DFT results

Crystal	Symmetry	System	Theory	Remark	Result
Al3Sc3PNO6	Cm	-	MACE-MPA-0 (machine-learned potential)	doubtful: the cell and its end members may not have kept one structure	alloy formation enthalpy from the C2/m parent compounds Sc3Al3N2O6 and Sc3Al3P2O6 12.86 meV atom⁻¹
Ni2RuMgC	P4/mmm	-	DFT-LDA	doubtful: it includes the strain energy of another functional's geometry	heat of formation -0.13 eV per atom
Al2InScN4	C2/m	(001) in-plane biaxial strain of -1%	TPSSh	-	computed minimum vertical band gap 2.936 eV
Hf2Ti2CN3	Imm2	-	HSE12+SOC	-	N(E) within ~0.2 eV of EF 0.235 states/eV per atom